DFT results

The (11-20) facet of BaSeF6 (No. 166) (2 F termination above BaSeF2) was studied in r²SCAN, where its surface energy equals 0.16 J/m^2.
The (001) surface of LaNiGa (P21/c) (ending in LaGa over Ni) was studied in r²SCAN, where its surface energy equals 1.35 J/m^2.
Within r²SCAN, the (021) facet of WRu6Al5 (No. 65) (half a plane of Al termination above Ru, Al, Ru, Al, Ru and W) is found to have a surface energy of 3.01 J/m^2.
The (100) facet of spinel-type Fe2AlO4 (half a plane of Fe2O4 termination above Al) was studied in r²SCAN, where its surface energy equals 1.52 J/m^2.
The (0001) facet of ilmenite-type magnesium metastannate (No. 148) (Mg termination above 3 O) was studied in r²SCAN, where its surface energy equals 1.06 J/m^2.
Within r²SCAN, the (110) facet of Sc2MoO6 (No. 136) (O termination above 2 O) is found to have a surface energy of 0.82 J/m^2.
Within r²SCAN, the (51-1) facet of Fe10Si (No. 12) (Fe10Si termination above Fe10Si) is found to have a surface energy of 2.46 J/m^2.
The (11-20) facet of gallium nitride (GaN termination above GaN) was studied in r²SCAN, where its surface energy equals 1.96 J/m^2.
The (20-1) facet of monoclinic bismuth scandate (half a plane of Sc termination above Bi) was studied in r²SCAN, where its surface energy equals 1.04 J/m^2.
Within r²SCAN, the (0001) facet of hexagonal lithium peroxide (half a plane of Li termination above O) is found to have a surface energy of 0.97 J/m^2.
Within r²SCAN, the (104) facet of Fe3CoAl4 (No. 123) (Fe3CoAl4 termination above Fe3CoAl4) is found to have a surface energy of 2.09 J/m^2.
Within r²SCAN, the (103) facet of LaRu2P2 (No. 139) (Ru termination above P) is found to have a surface energy of 1.37 J/m^2.
Within r²SCAN, the (111) facet of copper(II) hexafluorozirconate (No. 2) (F termination above 2 F) is found to have a surface energy of 0.27 J/m^2.
Within r²SCAN, the (102) facet of AgCuAl2S4 (No. 121) (S termination above AgCuAl2S2) is found to have a surface energy of 0.54 J/m^2.
The (10-10) surface of wurtzite MgSe (P63mc) (ending in MgSe over MgSe) was studied in r2SCAN+rVV10, where its surface energy equals 0.59 J/m^2.
Within r²SCAN, the (2-10) facet of Li2CuW2O8 (No. 2) (O (out of CuO4) termination above LiO2, W, CuO3 (out of CuO4) and W) is found to have a surface energy of 0.80 J/m^2.